ferroelectric orthorhombic hafnium oxide, Sr–Sr defect pair (Sr(Hf)–Sr(Hf)), charge 0, spin 1, about C1 symmetry, nucleus: Sr with 8 O at 2.31 to 3.09 Å, part of the defect, 3.35 Å from the atom with the most spin
functional: HSE06 hybrid DFT
remark: the electron may be partly the host's own; the isotropic part lacks core polarization
principal ⁸⁷Sr hyperfine value (smallest in size): -0.03 MHz
principal ⁸⁷Sr hyperfine value (middle in size): 0.05 MHz
principal ⁸⁷Sr hyperfine value (largest in size): 0.08 MHz